Computed values

Crystal & System & Theory & Remark & Result \\
\hline
one Nb atom on free-standing monolayer 1H-WS2 with two S vacancies, one in each face and as close as they can be & - & HSE06+rVV10 on r²SCAN+rVV10 geometries & the same calculation in r2SCAN+rVV10 missed its lab check & binding energy (at its deepest site, against the free atom, positive if bound) 5.14 eV; energy relative to the free atom (at the transition state for passing through) -1.14 eV; energy relative to an adatom on the pristine sheet (at its deepest site) -3.04 eV; energy relative to an adatom on the pristine sheet (at the transition state for passing through) 0.96 eV \\
the gas-phase ion-pair formation e⁻ + AlF2Cl → AlF2⁺ + Cl⁻ + e⁻ & - & CCSD(T)//ωB97X-D3(BJ) & not checked against measurements & thermochemical threshold energy at 0 K 10.10 eV \\
a-MoO$_3$ with 4.1 OH/nm² (Mo native oxide model) & reaction O-H* + Hf(NMe2)4 → O-Hf(NMe2)3* + HNMe2 (Hf(NMe2)4 = tetrakis(dimethylamido)hafnium) at a full inhibitor layer of ethanol (bound by EtOH + OH* → C2H5O* + H2O; 3.4 per nm²), supercell area of 1.46 nm² & r²SCAN+rVV10 & not checked against measurements; may be too low, as electrons probably enter the slab's coarsely sampled conduction band; one patch of a glass that a learned potential made & reaction energy (from the separated reactants to the separated products) -1.56 eV \\
a-In–Ga–Zn–O with cation ratio In:Ga:Zn = 1:1:2 & O atom (bonded to 2 In and 2 Zn; 3.20 Å from the defect) at interstitial H (charge +1; as a hydroxyl; nearest metals Zn at 2.2 Å, Zn at 2.5 Å, In at 2.6 Å, In at 2.8 Å and In at 2.8 Å) & HSE06 on r²SCAN geometries & such values missed their lab check; a learned potential made the glass & quadrupole coupling C_Q of ¹⁷O -2.86 MHz \\